[DFT (r2SCAN)] CoNi2Se4 (Imma): states at the Fermi level = 0.42 per eV per atom
[DFT (r2SCAN)] Ba2Pd6ZnIn (R-3): absorption of a small sphere in water (400 to 700 nm) = 20 μm²/μm³, absorption of a small sphere in water (700 to 1350 nm) = 6.4 μm²/μm³
[r2SCAN+U] RhCoYb2O6 (C2/m): formation energy = -2.26 eV per atom
[r2SCAN+rVV10] Sr4As2N (I4/mmm): states at the Fermi level = 0.48 per eV per atom
[DFT (r2SCAN)] WIr2 (Cmcm): reflectance (450 nm) = 58 %, reflectance (550 nm) = 57 %, reflectance (633 nm) = 57 %, reflectance (650 nm) = 57 %
[DFT (r2SCAN)] ZnCo2Fe (P4/mmm): mean Bader basin volume (Fe) = 10.7 Å³, mean Bader basin volume (Co) = 11.9 Å³, mean Bader basin volume (Zn) = 11.7 Å³
[DFT (r2SCAN)] Bi2Ti3(PO4)6 (R3): bulk modulus = 60 GPa
[DFT (r2SCAN)] Dy-123 (Cu3DyBa2O7): states at the Fermi level per eV per atom of its element (Ba 5d) = 0.015, states at the Fermi level per eV per atom of its element (Dy 5d) = 0.008, states at the Fermi level per eV per atom of its element (Cu 3d) = 0.31, states at the Fermi level per eV per atom of its element (O 2p) = 0.19
[r2SCAN+rVV10] Ag2ErDyTe4 (Cmm2): hole mass (along c) = 0.36 m_e, hole mass (along b) = 0.48 m_e, hole mass (along a) = 0.49 m_e
[DFT (r2SCAN)] Co2Pr2SiC (Immm): interband ε2 (0.5 eV) = 64, interband ε2 (0.75 eV) = 45, interband ε2 (1 eV) = 28, interband ε2 (1.25 eV) = 26, interband ε2 (1.5 eV) = 22, interband ε2 (2 eV) = 18
[r2SCAN+U] VTi2Ba3O8 (P-3m1): calculated least direct gap = 2.32 eV
[r2SCAN+rVV10] ScNH3Br3 (P-1): electron density of states mass = 7.0 m_e, effective density of conduction states at 300 K = 4.7e+20 per cm³, distance to the next conduction band = 0.00 eV, hole mass = 1.5 m_e, hole density of states mass = 3.0 m_e, effective density of valence states at 300 K = 1.3e+20 per cm³
[r2SCAN+rVV10] IrHgRbCl6 (P312): nearest neighbours (Ir–Cl) = 2.34 Å, nearest neighbours (Hg–Cl) = 2.69 Å, nearest neighbours (Rb–Cl) = 3.22 Å
[r2SCAN+rVV10] BiGa4Sb2Te (I-42m): quadrupole coupling size (Bi) = 33.2 MHz, highest NQR line (Bi) = 5.53 MHz, field gradient Vzz (Sb) = 1.48 ×10²¹ V/m², field gradient's asymmetry (Sb) = 0.00, quadrupole coupling size (Sb) = 19.4 MHz, highest NQR line (Sb) = 5.83 MHz
[DFT (r2SCAN)] Ta3RhIr2 (P4/mmm): resistivity times mean free path along worst axis = 8.12 ×10⁻¹⁶ Ω m²
[r2SCAN+U] FeCuLi2O4 (P2/m): calculated least direct gap = 0.88 eV